RuTaO4 (I41md)
functional: OFR2
net magnetic moment μ: 0.16 μB/atom

HfNb3Ru2N6 (P3m1)
functional: r²SCAN+SOC
volume per atom: 10.9 Å³/atom